| Formula | Symmetry | Theory | Result |
|---|---|---|---|
| Sc2PtIn8 | P4/mmm | r2SCAN | mean Bader effective charge Q$_{B}$ of Sc 1.38 e; mean Bader effective charge Q$_{B}$ of Pt -1.32 e; mean Bader effective charge Q$_{B}$ of In -0.18 e |
| Ti4CN3 | R-3m | r2SCAN | L* (CIELAB colour) 61; color coordinate a* 13; colour coordinate b* 3; CIELAB chroma C* 13 |
| C$_{10}$H$_{18}$O$_{6}$Zn | No. 14 | r2SCAN+rVV10 | atomic volume 8.5 Å3/atom |
| Cs4Rb2Zn2O5 | Cm | r2SCAN | electron effective mass along an axis tilted 11 degrees from [101] 0.37 mₑ; conduction-band effective mass along b 0.40 mₑ; electron effective mass along an axis tilted 9 degrees from [10$\bar{1}$] 0.52 mₑ |
| PdInSn | No. 69 | r2SCAN | bare plasma frequency ω$_{pl}$ 6.32 eV; Fermi velocity v$_{F}$ (rms) 9.35 ×10⁵ m/s; product of electrical resistivity ρ and carrier mean free path λ 12.3 ×10⁻¹⁶ Ω m²; min. plasma freq. 5.76 eV; largest intraband plasma frequency 6.63 eV; ρ × λ (best axis) 11.0 ×10⁻¹⁶ Ω m² |
| MnCoAs | No. 62 | r2SCAN + SOC | spin magnetization 0.90 T |
| Ti3VPd12 | P4/mmm | r2SCAN | magnetization 0.091 T; spin polarization at the Fermi level 56 % |
| K3Pr2ErTe6 | C2/m | r2SCAN+rVV10 | ΔE(VB1–VB2) 0.00 eV |
| MnCrGeF$_{6}$ | No. 9 | r2SCAN+U | EFG V$_{zz}$ (Mn) 7.94 ×10²¹ V/m²; η of the EFG at Mn 0.30; magnitude of the Mn quadrupole coupling constant 63.4 MHz; frequency of the uppermost Mn NQR line 18.7 MHz; EFG V$_{zz}$ (Cr) -1.26 ×10²¹ V/m²; η of the EFG at Cr 0.34 |
| AuBi3 | P21/m | r2SCAN+rVV10 | atomic volume 28.5 Å3/atom |
| La$_{2}$Pd$_{4}$InP$_{3}$ | No. 115 | r2SCAN | real part of the dielectric function at 633 nm 4.9; imaginary part of the dielectric function at 633 nm 14 |
| U$_{3}$MnSb$_{5}$ | No. 193 | r2SCAN | atomic volume 25.7 Å3/atom |